First-principles data

1. monoclinic zirconium(IV) oxide in P2₁/c, C–Ta defect pair (C(O)–Ta(Zr)), charge 0, spin 1/2, on the O site with 4 Zr at a mean 2.21 Å, about C1 symmetry, nucleus: O with 3 Zr at 2.05 to 2.18 Å, 2.95 Å from the atom with the most spin: HSE06 (remark: this charge is never the stable one) ¹⁷O Fermi contact term -6.91 MHz, anisotropic part b of the ¹⁷O hyperfine interaction (A∥ = a_iso + 2b) -3.53 MHz, ¹⁷O nuclear quadrupole coupling e²Qq/h -0.64 MHz, η 0.20, site spin magnetisation (Voronoi-cell integration) 0.024 electrons, Ns↑ − Ns↓ in the atom's PAW sphere 0.001 electrons
2. near-interface Ge vacancy in Al₂O₃/Ge(001), interface 1, upper Ge (001) face/Al₂O₃, 4.7 Å on the Ge side, 4 Ge coordination at the site, EF = EV of Ge, vs. Ge: r2SCAN (remark: one site in one model; includes a wider rearrangement of the stack; not converged with the cell's size; not checked against measurements) E_f (q = -4) 3.32 eV
3. single Co adatom on 1.5% biaxially tensile-strained Au(111): transition-state theory on r2SCAN+rVV10 (remark: not checked against measurements) surface-diffusion hop rate per path, lowest-barrier direction, 25 °C 5.7e+10 s⁻¹, surface-diffusion hop rate per path, lowest-barrier direction, 100 °C 1.3e+11 s⁻¹
4. t-phase Hf₀.₅Zr₀.₅O₂ (space group P42/nmc) with 3.12 cation% Ga and 3.12 cation% P, unstressed, disorder represented by a single Hf₁₅Zr₁₅GaPO₆₄ quasirandom cell: r2SCAN+rVV10 (remark: this method missed its lab check; the tetragonal cell is distorted, and is tetragonal only on average; linear only in small fields) ⟨ε^S⟩, static relative permittivity 44.0, lowest principal static dielectric constant at constant strain 22.2, intermediate principal static dielectric constant at constant strain 53.2, highest principal static k value at fixed strain 56.6
5. zinc blende gallium monoarsenide in F4̄3m, Ga–vacancy defect pair (Ga(As)–v(As)), defect charge 0, electron spin 1/2, point symmetry ~C1: HSE06 sum of As atomic spin populations 0.34 electrons, sum of Ga atomic spin populations 0.66 electrons
6. SiH₂Cl₂/TiC(100), clean surface, coverage 0.82 per nm², reacted: split into SiH2Cl (on C and Ti) and Cl (on Ti), 1 Si-Cl bond opened: r2SCAN+rVV10 (remark: this method missed its lab check; other products may be lower) adsorption energy with surface reaction, referenced to the gas-phase molecule (exothermic negative) -1.51 eV
7. hexagonal niobium(III) nitride (NbN) in P6̄m2, vacancy-mediated Be diffusion, N-site substitutional–vacancy pair, vacancy also on the N site: optB86b-vdW on r2SCAN geometries (remark: not checked against measurements; activation energies built on it missed their lab check) activation energy for migration within the (001) plane 3.05 eV, upper bound on the 3D migration barrier 5.63 eV, highest transition-state energy among the impurity hops, referenced to the ground-state impurity–vacancy complex 0.66 eV
8. Ge-Ge bond oxidation by ClO⁻ in water (Ge cluster model Ge(GeH₃)₃-GeH₃), oxidation in a single elementary step, 1 molar etchant, 3 more waters included explicitly: LC-ωPBE-D3(BJ)/SMD//B3LYP-D4 (remark: this method missed its lab check; only the oxidant's O transfer was searched, and its Cl transfer may be much faster; ωB97M-V's barriers for Ge and SiGe are far above those from measured etch rates) free energy of activation ΔG_act (25 °C, max. rise from reactants or any prior minimum) 139.8 kJ mol⁻¹, log10 of the per-bond transition state theory rate in s⁻¹ at 25 °C in 1 M etchant -11.7
9. pre-abstraction complex for Ta(CH₃)₃Cl₂ + GeH₃ → Ta(CH₃)₃Cl + GeH₃Cl (gas phase), doublet state: ωB97X-D3(BJ) scissile Ta–Cl bond distance 2.40 Å, Ta-Cl Mayer bond order (bond broken by the reaction) 0.93, germanium–chlorine distance for the bond that the reaction forms 2.91 Å, Mayer bond index of the Ge-Cl bond that the reaction creates 0.16
10. amorphous indium zinc oxide with an atomic In:Zn ratio of 2:1, O atom (neighbours Zn at 1.92 Å (which has 4 O), Zn at 1.93 Å (4 O), Zn at 1.95 Å (4 O), Zn at 1.99 Å (4 O)), defect-free, melt-quenched sample 3: LAK ΔSCF on r2SCAN geometries (remark: not checked against measurements; a learned potential made the glass) EB(O 1s) − ⟨EB(O 1s, defect-free film)⟩ 0.62 eV
11. monoclinic HfO2 in P21/c, Sn on Hf's site next to Sn on Hf's site, charge +1, spin 1/2, about C1 symmetry, nucleus: Sn with 6 O at 2.03 to 2.20 Å, part of the defect, 3.88 Å from the atom with the most spin: r2SCAN on HSE06 geometries (remark: the isotropic part lacks core polarization) a_iso(¹¹⁹Sn) 33.4 MHz, axial component b of the tin-119 hyperfine tensor (A∥ = A_iso + 2b) 0.68 MHz
12. reaction Al(N(CH3)2)Cl2* → Al(N(CH3)2)Cl* + Cl* on Al/Cu-terminated η2-CuAl(001) (axes b < c < a): harmonic transition-state theory on optB88-vdW//rev-vdW-DF2 (remark: the same calculation in rev-vdW-DF2 missed its lab check on barriers) log10 of the forward rate constant in s⁻¹ at 200 °C 9.3, log10 of the forward rate constant in s⁻¹ at 300 °C 9.9, log10 of the forward rate constant in s⁻¹ at 400 °C 10.4, log10 kb (s⁻¹ per site, unit coverages) at 300 °C 9.1, log10 of the probability of reaction per surface impingement from the gas at 300 °C 0.0
13. zinc blende GeSi, vanadium interstitial, ordered alloy, lowest-energy configuration along the migration path: r2SCAN (remark: not checked against measurements) lowest principal value of the force dipole tensor at defect charge q = 0 (positive when it dilates the crystal) 1.5 eV, intermediate eigenvalue of the elastic dipole tensor in charge state 0 (positive for lattice expansion) 1.5 eV, P1 in the 0 charge state (elastic dipole principal values ordered P1 ≥ P2 ≥ P3, positive for dilatation of the crystal) 3.3 eV
14. one CH4 molecule on free-standing monolayer h-BN with a ten-atom hole (two fused rings) whose 8 rim atoms each carry one H, the relaxed defect's two sides differ, and one is called the upper, in its physisorption well on the upper side on the way in: r2SCAN+rVV10 height of its centre of mass above the sheet's mid-plane 2.02 Å, lateral offset d∥ of the centre of mass relative to the defect centre 0.15 Å, QTAIM charge of the molecule 0.00 e, closest C(molecule)···H(sheet) contact 2.86 Å, smallest molecule–sheet H···H distance 2.41 Å, longest of the molecule's C-H bond lengths 1.092 Å
15. clean rutile SnO₂ (110) surface, ordered monolayer of the phosphonic acid C11H25O4P (R-PO(OH)2 → RPO3H* + H*, R = 11-hydroxyundecyl, H* on a surface anion): r2SCAN+rVV10 on rev-vdW-DF2 geometries (remark: not checked against measurements; sensitive to the slab's thickness; a small difference, which magnifies errors; at one density or more, not every molecule is bonded to the surface; at one density or more, a proton has passed between the heads, so the equation gives their average form) differential reaction energy per molecule from 3.11 to 4.66 molecules/nm² (negative = favorable) -2.3 eV
16. gas-phase protolysis Si(CH3)4 + CH3C(O)OH → Si(CH3)3(OC(CH3)(O)) + CH4: CCSD(T)//ωB97X-D3(BJ) ΔHr(T = 298 K) -109.3 kJ mol⁻¹
17. rutile-type TiO₂ with 1 Pb and 2 Ta substituted on the Ti sublattice per 16-formula-unit cell, space group P1, lowest-energy configuration sampled, fully relaxed at zero pressure, a ≤ b in the parent rutile frame: LDA (remark: not checked against measurements; the rutile cell can't hold a distortion that may lower it; the cell is polar, so this may be a frozen ferroelectric's response; undoped rutile TiO2 comes out much too soft; includes local shifts around the defects) polarization estimated from nominal ionic charges 4.6 μC/cm²
18. solid Zr2(C8H20N2Si)4 (C8H20N2Si has SMILES CC(C)[N-][Si](C)(C)[N-]C(C)C), 4 formula units per primitive cell of the P21/c molecular crystal: rev-vdW-DF2 mean bond length ⟨d(Zr–N)⟩ 2.208 Å, average bridged Zr–Zr distance 3.524 Å, min. intermol. H-H dist. 2.03 Å, shortest intermolecular carbon–hydrogen contact distance 2.73 Å, min. intermol. C-C dist. 3.49 Å
19. 4H-carborundum in P6₃mc, Mg–Sc defect pair (Mg(Si)–Sc(Si)), 4H polytype, charge -1, spin 1, on the hexagonal site of Si and the quasi-cubic site of Si, about C1 symmetry, nucleus: C with 3 Si at 1.85 to 1.86 Å and 1 Mg at 2.14 Å, 3.3 Å from the atom with the most spin: PBEsol on HSE06 geometries (remark: the ground state is unsure) carbon-13 contact hyperfine coupling 12.7 MHz, ¹³C anisotropic hyperfine parameter b (A∥ = a + 2b) 17.2 MHz, site spin magnetisation (Voronoi-cell integration) 0.366 electrons
20. bare alpha-Al₂O₃ (11̄02), C atom (bonded to H and 2 C; one of 5 alike) of intact adsorbed aniline, coverage 0.82 × 10¹⁴ cm⁻²: r2SCAN ΔSCF on r2SCAN+rVV10 geometries EB(C 1s) (adsorbate-free surface E_vac = 0, calibrated to one experimental line) 290.24 eV
21. hydroxylated hexagonal La₂O₃(0001) surface at a coverage of 10.0 OH nm⁻², surface O atom (bonded to H and 2 La, and to Hf of the adsorbate; 0.1 Å above the adsorbate-free surface's top heavy atom) beside intact adsorbed HfCl4, coverage 0.83 × 10¹⁴ cm⁻²: r2SCAN ΔSCF on r2SCAN+rVV10 geometries (remark: its lab check passed, but had no case like this; one of several forms of this termination; the surface is metastable, as it has a lower form; the substrate's O line converged slowly; a bond of the surface opens) initial-state term of ΔEB(O 1s) relative to the substrate line 1.76 eV
22. cubic AlAs₄In₃ in P4̄3m, K substituting for In (K(In)), ordered alloy: HSE06 (remark: a charge may not be stable) ZPL position for hole capture by a center of charge -1 0.57 eV, relaxation energy for hole capture in charge state -1 0.43 eV, classical activation energy for non-radiative capture of a hole by the defect with charge -1 0.01 eV
23. amorphous In-Ga-Zn oxide (In:Ga:Zn = 4:1:1), Ga atom (bonded to 5 O; 3.98 Å from the defect) at an O vacancy (charge 0; the missing O was bonded to 2 In and 1 Ga; nearest metals Ga at 1.6 Å, In at 1.8 Å, In at 2.5 Å, In at 3.3 Å and In at 3.5 Å): HSE06 on r2SCAN geometries (remark: such values missed their lab check; a learned potential made the glass) nuclear quadrupole coupling constant C_Q of ⁷¹Ga -12.5 MHz
24. hydrogenated amorphous silicon carbide (a-SiC:H, 42 at.% H, Si₄₀C₄₄H₆₀ cell), reaction Si-Si + HBr → Si-Br + H-Si of one molecule with one Si-Si bond, site-averaged over 3 representative bonds: PBE0-D3(BJ) on r2SCAN+rVV10 geometries (remark: barely checked against measurements; the glass is a bond-switching model; probably about 0.2 eV too low, to judge by coupled cluster on molecules; many such bonds gave no path) energy of the transition state with respect to the separated reactants (free molecule and glass) 1.71 eV, activation energy relative to the molecule's lowest-energy state next to the bond 1.45 eV
25. gas-phase reaction CpRu(CO)2(C2H5) + PH₃ → Ru(C₂H₅)(PH₂)(CO)₂ + C5H6: ωB97M-V//ωB97X-D3(BJ) (remark: this method missed its lab check on transition metals' reaction enthalpies) ΔHr(T = 298 K) 172.0 kJ mol⁻¹, molar Gibbs energy change on reaction at 100 °C and a pressure of 1 bar 160.0 kJ mol⁻¹, molar Gibbs energy change on reaction at 200 °C and a pressure of 1 bar 156.4 kJ mol⁻¹, molar Gibbs energy change on reaction at 300 °C and a pressure of 1 bar 152.7 kJ mol⁻¹, molar Gibbs energy change on reaction at 400 °C and a pressure of 1 bar 149.0 kJ mol⁻¹
26. rutile TiO2 in P42/mnm, Fe on Ti's site, net spin 5 μB at charge -1 and 4 μB at charge -2: r2SCAN + one-dimensional multiphonon theory with HSE06 coupling (remark: depends on the cell's size; the host also self-traps holes; other routes probably dominate; depends on where the coupling is taken; such values missed their lab check badly, and real capture can be far faster) direct multiphonon hole capture cross-section at room temperature, charge state -2 1.1e-23 cm²
27. an N vacancy near the interface of HfO2 on GaN(0001), 0.9 Å into the GaN from interface 2, the N face, (000-1), of GaN against HfO2, at a site bonded to 3 Ga + 1 Hf: HSE06 (remark: one site in one model; one charge is only metastable; this method missed its lab check; includes rebonding) 1D configuration coordinate offset ΔQ, charge states -1/-3 13.9 amu^½ Å
28. Ru(0001)-(2×2)-O (hcp hollow, 1/4 ML), band of the symmetric N-C stretch of CH3 bonded to N (one mode per cell) at the reacting site after the step SiMe3(NMe2) → SiMe3* + NMe2*, simulation cell of 1.0 nm²: rev-vdW-DF2 (remark: the product may have lower forms) average length of the stretching bonds 1.470 Å
29. Si–Si bond cleavage in the SiGe cluster model SiF₃-Si(SiH₃)₂GeH₃ by OH⁻ in aqueous solution, 3 added explicit waters, c(etchant) = 1 mol/L, along the associative path: ωB97M-V/C-PCM//B3LYP-D4 (remark: this method missed its lab check; no saddle was found, so a constrained structure stands in for it) activation free energy ΔG‡ from the isolated reactants to TS1 at 25 °C (H transfer with formation of the Si-O bond) 46.2 kJ mol⁻¹
30. GaN (P63mc) with F on 2.78% of the N sites (1.2×10²¹ cm⁻³), periodic array of neutral dopants, at the undoped r2SCAN lattice, site symmetry m, no spin-orbit coupling: TASK on r2SCAN geometries (remark: not checked against measurements; another form is close in energy, and other methods may prefer it) VBM energy of the doped crystal relative to the pristine VBM, after alignment at the host cores -0.076 eV, unfolded spectral weight of the valence band maximum 91 %, F share of the VB edge 0.3 %
31. c-diindium trioxide, Ag substituting for In (Ag(In)), charge -1, spin 1/2, on the In site with 6 O at a mean 2.19 Å, about C2 symmetry, nucleus: In with 6 O at 2.15 to 2.19 Å, 3.75 Å from the atom with the most spin, mean of 2 alike: r2SCAN on HSE06 geometries e²Qq/h of ¹¹⁵In 154 MHz, site spin magnetisation (Voronoi-cell integration) 0.001 electrons
32. amorphous indium zinc oxide with an atomic In:Zn ratio of 1:3, O atom (bonded to 4 Zn; 3.55 Å from the defect) at an O vacancy (charge 0; the missing O was bonded to 4 Zn; nearest metals Zn at 1.6 Å, Zn at 1.8 Å, Zn at 1.9 Å, Zn at 2.1 Å and Zn at 3.5 Å): HSE06 on r2SCAN geometries (remark: such values missed their lab check; a learned potential made the glass) ¹⁷O NMR quadrupolar coupling parameter C_Q -2.89 MHz